| Formula | Space group | Case | Method | Remark | Result |
|---|---|---|---|---|---|
| TiPt4Al | Cmmm | - | r2SCAN meta-GGA | - | min. optical phonon freq. at Γ (imag. as negative) 61.63 cm-1 |
| Ba4SrAu2S7O | Cm | - | HSE06 hybrid DFT | - | theoretical minimum vertical band gap 1.140 eV |
| Na2PdO2 | R-3m | - | HSE06 hybrid DFT | - | density of states N(E) averaged over approximately E_F ± 0.2 eV 0.209 states/eV per atom |
| In3GaAlN5 | R3m | - | DFT (PBEsol) | - | average volume per atom 14 A^3/atom |
| Ta4AlGe | I422 | - | HSE06 hybrid DFT | - | C33 352.7 GPa; C44 167.2 GPa; ν_H 0.259; aggregate compressional wave velocity V_P 5.217 km/s; transverse sound velocity v_t of the polycrystalline aggregate 2.975 km/s; elastic Debye temperature θ_D 384.1 K |
| Ca2PdPtGa4Sn2 | Amm2 | - | MS2 | doubtful: it includes the strain energy of another functional's geometry | mixing energy relative to CaPdGa2Sn and CaPtGa2Sn in the I4mm structure 0.627 meV atom⁻¹ |
| Ba2CuO2Cl | R-3m | - | HSEsol | - | theoretical band-gap energy 3.9 eV |
| D03 Cu3Al | - | +1.5% strain applied along the [111] axis | AM05 | - | density of states N(E) averaged over approximately E_F ± 0.2 eV 0.266 states/eV per atom; average v_F 11.74 10⁵ m/s; E_strain 2.120 meV atom⁻¹; stress along the uniaxial loading direction (positive for tension) 4.033 GPa |
| Ca4Zn2SbAsBi2 | Cm | - | PET-MAD-S 1.6 (machine-learned potential) | - | ΔH_f -0.9 eV atom⁻¹ |
| V4NbSi4 | I4/m | - | WC | doubtful: it includes the strain energy of another functional's geometry | ΔH_f -0.1 eV atom⁻¹ |
| Ga5AlP2As4 | R3 | +2.4% strain applied along the [1-100] axis | DFT (PBEsol) | - | E_strain 4.478 meV atom⁻¹; stress along the uniaxial loading direction (positive for tension) 2.705 GPa |
| InAlGa2AsSb3 | Pm | - | r2SCAN+D3(BJ) | - | ΔH_f -0.2 eV atom⁻¹ |